At the GGA-PBEsol level, the (311) surface of Co3Si (#221) (10.4 Å thick) shows an E_vac − EF of 4.62 eV. According to r2SCAN+D3(BJ)-ATM, Sn substituting for Tl in YPdTl (P31m) (1 in 9) has an energy of substitution of -0.91 eV. According to N12, a neutral vacancy on the cadmium sublattice (site 2 of 3) in Cd3Zn3Se5Te (#8) (supercell size: 36 atoms, reference: pure elements) (remark: doubtful: it includes the strain energy of another functional's geometry) has a formation energy of 2.98 eV. According to rVV10, a neutral vacancy on the tellurium sublattice (site 3 of 3) in NbW3Se5Te3 (#8) (supercell size: 24 atoms, reference: pure elements) (remark: doubtful: it relaxed to a cell whose proportions differ from the given one's by over 8%) has a formation energy of 2.21 eV. At the PET-MAD-S 1.6 (machine-learned potential) level, Sc3Ru2Al (#123) shows a modulus of rigidity (Hill average) of 59.93 GPa, a VRH-averaged elastic modulus E of 151.5 GPa, an elastic stiffness constant C11 of 214.6 GPa, an elastic stiffness constant C12 of 47.67 GPa, an elastic stiffness constant C13 of 69.80 GPa and an elastic stiffness constant C33 of 163.8 GPa. At the HSE06 level, the (10-10) surface of WCoGe (P-62m) (20.7 Å film) shows a near-Fermi-level density of states (DOS, window half-width ≈ 0.2 eV) of 0.323 states/eV per atom, a DOS spin polarization near EF of 2.58 % and a largest local magnetic moment (spin contribution) of 1.880 μB. At the SOGGA level, the (100) surface of Pb4GeSe5 (#79) (9.5 Å thick) (remark: doubtful: it includes the strain energy of another functional's geometry) shows an E_surf of 0.33 J/m^2. At the HSE06 level, the (11-20) surface of YCuP (P-6m2) (5.8 Å film) (remark: doubtful: it includes the strain energy of another functional's geometry) shows an E_surf of 1.47 J/m^2. According to LDA, Zr3Ti2S10 (#12) (remark: doubtful: it includes the strain energy of another functional's geometry) has a formation energy from the elements of -1.64 eV/atom. At the HSEsol+SOC level, the (110) surface of L21 TaNi2Al (12.6 Å thick) (remark: doubtful: it includes the strain energy of another functional's geometry) shows an E_surf of 2.39 J/m^2. At the MACE-MPA-0 (machine-learned potential) level, the (10-11) surface of Ca4Ag2Ga (#166) (8.8 Å thick) shows an E_surf of 0.55 J/m^2. According to PET-OMat-S (machine-learned potential), the (100) surface of Ru2PtAl3 (#65) (8.4 Å thick) has an E_surf of 2.07 J/m^2. According to TM, the (001) surface of Rb2CrCl4 (#139) (7.9 Å thick) has a net magnetic moment μ of 0.57 μ_B/atom. According to r²SCAN, the (11-20) surface of ScTe (P63/mmc) (10.2 Å film) has an E_surf of 0.72 J/m^2. At the GGA-PBEsol level, the (110) surface of Ir4Al (#87) (8.5 Å thick) shows an E_vac − EF of 5.26 eV. At the r²SCAN level, Zr3TaN2 (Cmcm) shows a computed E_gap of 0.00 eV. At the GGA-PBEsol level, the (11-20) surface of HgZn2S2Se (#160) (3.9 Å thick) shows a computed E_gap of 2.30 eV. According to r2SCAN+SOC, Y6Al2N (Fm-3m) (remark: doubtful: it includes the strain energy of another functional's geometry) has a formation energy from the elements of -0.65 eV/atom. At the HSE06 level, Mg2AgInSe4 (#8) shows a computed lowest direct bandgap of 1.142 eV. According to r²SCAN, a germanium-on-nitrogen substitution (site 3 of 3) in Y2C3N6 (#12) (1-in-18 replacement) has an energy of substitution of 5.89 eV. At the r2SCAN+SOC level, the (100) surface of LaIrRhSnP (P4/nmm) (8.2 Å film) shows an E_surf of 1.03 J/m^2. At the DD-r2SCANH level, a neutral tin-on-selenium antisite defect (7-fold site) in Cs2SrSn2Se4 (#12) (cell size N_atoms = 27) shows a computed largest Eg near the Fermi energy of 1.209 eV, a computed highest occupied to lowest unoccupied eigenvalue gap of 1.209 eV, a net μ_spin per cell of 2 μB and a largest local magnetic moment (spin contribution) of 0.644 μB. At the r²SCAN level, Sn4Ge6S2Te7Se (Pm) shows an optical transition energy (median) of 1.652 eV. According to HSE06, the (110) surface of BaIn3Bi2 (#12) (15.9 Å thick) (remark: doubtful: it includes the strain energy of another functional's geometry) has an E_surf of 0.32 J/m^2. At the r2SCAN+rVV10 level, the (10-10) surface of V2ZnN (P63/mmc) (7.4 Å film) shows a near-Fermi-level density of states (DOS, window half-width ≈ 0.2 eV) of 0.751 states/eV per atom. According to HISS, the (100) surface of SrPdMnGe2 (I-4m2) (4.3 Å film) (remark: doubtful: it includes the strain energy of another functional's geometry) has an E_surf of 0.99 J/m^2. According to SG4, W substituting for Nb in Zr3NbCu2 (P4/mmm) (1 in 4) has a near-Fermi-level density of states (DOS, window half-width ≈ 0.4 eV) of 1.102 states/eV per atom. At the HSE06 level, the (110) surface of HfFePtAl (#216) (6.6 Å thick) (remark: doubtful: it includes the strain energy of another functional's geometry) shows an E_surf of 1.38 J/m^2. At the PET-OMat-S (machine-learned potential) level, Ti substituting for V in V4AlSe8 (F-43m) (1 in 8) shows an energy of substitution of -1.09 eV. According to r2SCAN+rVV10+SOC, CsAuC2 (P4/mmm) has a mean atomic volume of 28.6 Å3/atom. At the GGA-PBEsol level, a silicon-on-aluminum substitution in Ni5Al2Ge (#12) (1-in-8 replacement) (remark: doubtful: the average over energy may be far from the value at the Fermi level itself, and can even change the other way) shows a near-Fermi-level density of states (DOS, window half-width ≈ 0.4 eV) of 0.548 states/eV per atom. According to r2SCAN+SOC, the (001) surface of Ba3AuAg3 (#12) (15.9 Å thick) (remark: doubtful: it includes the strain energy of another functional's geometry) has an E_surf of 0.48 J/m^2.